Calculations on a Zr atom occupying an Al lattice site neighboring a Zr atom occupying an Al lattice site in sapphire (Al$_2$O$_3$) (in the q = 0 charge state) with DFT (r2SCAN) (remark: such values missed their lab check, which had only other elements; the ground state's spin is unsure) yield an average change in aluminum 2p binding energy from its perfect-crystal value for 5 atoms 3.0 Å from the defect center (initial-state approximation) of -0.01 eV.